First-principles data

Task: estimate the hybrid DFT (HSE06) result for zincblende gallium(III) phosphide (temperature: 300).
Answer: κ$_{L}$ along c at 300 K (HSE06, phonon BTE) 106.84 W/m·K
Measurements on it find a thermal conductivity of 0.8 W/(cm K).

Q: What does DFT (r2SCAN) give for Ta3W2MoN4 (space group Amm2)?
A: The ρ is 15.18 g/cm^3, the energy relative to competing phases is 127 meV atom⁻¹, the cohesion energy is 7.26 eV atom⁻¹ and the DOS at E$_{F}$ is 0.27 per eV per atom.